Computed values

FeS₂O₆F₂ in P1 | PBEsol+U+V | fraction of d character at the top of the valence band in PBEsol+U+V 8 % | mean Hubbard parameter U from linear-response calculations 8.13 eV | average metal–ligand intersite Hubbard V from linear response 1.34 eV